Simulation summary

formula, space group, case, functional, remark, hole eff. mass (directional harmonic avg.) [m_e], experiment
anatase O2Ti, "I41/amd, No. 141", "[001], [110] shear strain component = +2.25%", PBEsol, doubtful, 1.411, "unstrained O2Ti (anatase, I41/amd): hole mass = 0.8 m_e"